Simulation summary

Q: What does transition-state theory on RPBE with r2SCAN+rVV10's prefactor give for a single Fe adatom at a close-packed step on the Ag(100) surface (remark: the same calculation in r2SCAN+rVV10 missed its lab check on barriers; the adatom is metastable, as it's lower once it enters or rearranges the surface)?
A: The periphery-diffusion hopping rate per path along the foot of the step at 25 °C is 9.7e+06 s⁻¹, the periphery-diffusion hopping rate per path along the foot of the step at 100 °C is 1.2e+08 s⁻¹, the periphery-diffusion hopping rate per path along the foot of the step at 250 °C is 2.3e+09 s⁻¹ and the periphery-diffusion hopping rate per path along the foot of the step at 400 °C is 1.2e+10 s⁻¹.

Task: estimate the transition-state theory on RPBE with r2SCAN+rVV10's prefactor result for an adsorbed Pd monomer at a type-B step (triangular microfacet) on Au(111) (remark: the same calculation in r2SCAN+rVV10 missed its lab check on barriers).
Answer: periphery-diffusion hopping rate per path along the foot of the step at 25 °C 3.9e+06 s⁻¹, periphery-diffusion hopping rate per path along the foot of the step at 100 °C 5.5e+07 s⁻¹, periphery-diffusion hopping rate per path along the foot of the step at 250 °C 1.1e+09 s⁻¹ and periphery-diffusion hopping rate per path along the foot of the step at 400 °C 6e+09 s⁻¹

Q: What does transition-state theory on RPBE give for a single Ag adatom at an A step (with a square microfacet) of Ni(111) (remark: the same calculation in r2SCAN+rVV10 missed its lab check on barriers)?
A: The periphery-diffusion hopping rate per path along the foot of the step at 25 °C is 3.1e+09 s⁻¹, the periphery-diffusion hopping rate per path along the foot of the step at 100 °C is 1.1e+10 s⁻¹ and the periphery-diffusion hopping rate per path along the foot of the step at 250 °C is 5e+10 s⁻¹.

Task: estimate the transition-state theory on RPBE with PBEsol's prefactor result for an adsorbed Nb monomer at a type-B step (triangular microfacet) on Rh(111) (remark: the same calculation in r2SCAN+rVV10 missed its lab check on barriers; the adatom is metastable, as it's lower once it enters or rearranges the surface).
Answer: periphery-diffusion hopping rate per path along the foot of the step at 25 °C 1.6e+06 s⁻¹, periphery-diffusion hopping rate per path along the foot of the step at 100 °C 2.5e+07 s⁻¹, periphery-diffusion hopping rate per path along the foot of the step at 250 °C 5.8e+08 s⁻¹ and periphery-diffusion hopping rate per path along the foot of the step at 400 °C 3.3e+09 s⁻¹

Q: What does transition-state theory on RPBE with r2SCAN+rVV10's prefactor give for one Mn adatom at the A step of Re(0001), the step with a square microfacet (remark: the same calculation in r2SCAN+rVV10 missed its lab check on barriers; functionals disagree on its spin)?
A: The periphery-diffusion hopping rate per path along the foot of the step at 25 °C is 66000 s⁻¹, the periphery-diffusion hopping rate per path along the foot of the step at 100 °C is 2.4e+06 s⁻¹, the periphery-diffusion hopping rate per path along the foot of the step at 250 °C is 1.4e+08 s⁻¹ and the periphery-diffusion hopping rate per path along the foot of the step at 400 °C is 1.3e+09 s⁻¹.